Simulation summary

* RuAu3 (Cmmm): r2SCAN meta-GGA E$_{form}$ 0.3 eV atom⁻¹
* Cd2Si2AsP3 (C2), on the lattice of Cd2Ge2AsP3: HSE06 hybrid DFT softest optical mode frequency at q = 0 (negative if unstable) 68.82 cm^-1
* Li$_{4}$NCl (R$\bar{3}$m, No. 166), biaxially strained by -0.5% in the (0001) plane: PBE0@PBE computed energy gap 3.5 eV
* ZnPtSc (P$\bar{6}$2m, No. 189): HSE06 hybrid DFT E$_{form}$ -1.0 eV atom⁻¹
* Ba2PdPtH8 (C2/m): PET-MAD-S 1.6 (machine-learned potential) (remark: without LO-TO splitting) top zone-centre optical mode 2046 cm^-1
* Pt$_{5}$Pr (P6/mmm, No. 191): DFT (PBEsol) net spin moment 0.3 Bohr magnetons per atom
* Ti$_{3}$S$_{5}$Se (P3m1, No. 156): HSE06+D3(BJ) computed energy gap 0.3 eV
* Ag2SnGeBr6 (R3), -1.5% uniaxial strain along [0001]: HSE06 hybrid DFT volume 33 Å³/atom
* W$_{5}$Mo$_{4}$ (P$\bar{3}$m1, No. 164), +4.5% [1$\bar{1}$00]/[0001] shear strain: r2SCAN+rVV10+SOC density of states within about 0.2 eV of the Fermi energy 0.460 states/eV per atom, shear stress component 7.202 GPa
* RhRb$_{4}$O$_{4}$ (C2/m, No. 12): DFT (PBEsol) softest optical mode frequency at q = 0 (negative if unstable) 73.14 cm^-1
* ordered Hg$_{0.2}$Zn$_{0.8}$Se$_{0.2}$Te$_{0.8}$ (Cm, No. 8): Stillinger-Weber (force field) volume 28 Å³/atom
* BiLaO$_{2}$Se (I4mm, No. 107): DFT (PBEsol) (remark: doubtful: two programs disagree under PBEsol) one-third of the trace of the high-frequency dielectric tensor 8.997, long-wavelength refractive index n$_{∞}$ averaged over polarisation directions 2.999